Simulation summary

Q: What does r2SCAN with a full core hole give for an O atom (neighbours Ga at 1.84 Å (which has 4 O), Zn at 1.94 Å (4 O), In at 2.14 Å (6 O); 3.08 Å from the defect) at an O vacancy (charge +2; the missing O was bonded to 1 Ga and 2 Zn; nearest metals Ga at 2.0 Å, Zn at 2.1 Å, Zn at 2.7 Å, Ga at 3.1 Å and Ga at 3.1 Å) in amorphous InGaZnO4 generated with a cooling rate of 3 K/ps (broadening width 1 eV, energies corrected to reproduce the experimental peak in ZnO) (remark: not checked against measurements; a learned potential made the glass; the structure isn't a minimum in HSE06; includes a lasting rearrangement of the glass)?
A: The O K-edge XAS peak cross-section (1st of 3 peaks) is 1.07 Mb, the cross section at the 2nd of 3 maxima in the O K-edge NEXAFS is 0.49 Mb and the O K-edge absorption cross section at the 3rd of 3 peaks is 0.34 Mb.